Simulation summary

Q: What does PBEsol+DMFT give for a (010) thin film of CrPt5 (around 12 angstroms thick, outermost platinum swapped out for nickel)?
A: The largest lasting moment of a d shell in the paramagnet is 3.423 μB and the largest instantaneous moment of a d shell is 3.692 μB.

Q: What does PBEsol+DMFT give for Fe5CoRh2 (I4/mmm)?
A: The largest lasting moment of a d shell in the paramagnet is 2.489 μB and the largest instantaneous moment of a d shell is 2.735 μB.

Task: estimate the PBEsol+DMFT result for a (010) thin film of InPt5 (film thickness ~8 Å, {110}-oriented with respect to the parent cubic axes, Rh in place of the outermost Pt).
Answer: largest lasting moment of a d shell in the paramagnet 0.324 μB, largest instantaneous moment of a d shell 1.248 μB and mass enhancement of the quasiparticles 1.262

Q: What does PBEsol+DMFT give for a (11-20)-oriented surface of AuCrTe2 (R-3m, #166) (thickness t = 9.9 Å)?
A: The largest lasting moment of a d shell in the paramagnet is 3.982 μB and the largest instantaneous moment of a d shell is 4.118 μB.

Task: estimate the PBEsol+DMFT result for scandium incorporated on the gallium sublattice in D019 Fe3Ga (P63/mmc, #194) (substituted fraction x = 1/6).
Answer: largest lasting moment of a d shell in the paramagnet 1.718 μB and largest instantaneous moment of a d shell 2.315 μB

Task: estimate the PBEsol+DMFT result for a neutral Co vacancy in VFeCoGa (F-43m) (32-atom cell).
Answer: largest lasting moment of a d shell in the paramagnet 0.555 μB and largest instantaneous moment of a d shell 1.835 μB

Q: What does PBEsol+DMFT give for a (100)-oriented surface of Ni2PtRh (I-4m2, #119) (thickness t = 3.6 Å)?
A: The largest lasting moment of a d shell in the paramagnet is 0.615 μB, the largest instantaneous moment of a d shell is 1.292 μB and the mass enhancement of the quasiparticles is 2.205.

Q: What does PBEsol+DMFT give for V3Mn2Al2 (R-3m)?
A: The largest lasting moment of a d shell in the paramagnet is 0.538 μB, the largest instantaneous moment of a d shell is 2.010 μB and the mass enhancement of the quasiparticles is 1.542.

Task: estimate the PBEsol+DMFT result for CrSeBr (Pmmn).
Answer: largest lasting moment of a d shell in the paramagnet 3.288 μB and largest instantaneous moment of a d shell 3.478 μB

Task: estimate the PBEsol+DMFT result for a (010)-oriented surface of Al6Fe5Ni (Cmmm, #65) (thickness t = 12.1 Å).
Answer: largest lasting moment of a d shell in the paramagnet 1.659 μB, largest instantaneous moment of a d shell 2.169 μB and mass enhancement of the quasiparticles 2.648

Q: What does PBEsol+DMFT give for a (010)-oriented surface of CCoLa (P21/c, #14) (thickness t = 9.4 Å)?
A: The largest lasting moment of a d shell in the paramagnet is 0.157 μB, the largest instantaneous moment of a d shell is 1.460 μB and the mass enhancement of the quasiparticles is 1.176.

Q: What does PBEsol+DMFT give for CoFe2Ge (F-43m, #216)?
A: The largest lasting moment of a d shell in the paramagnet is 2.492 μB and the largest instantaneous moment of a d shell is 2.709 μB.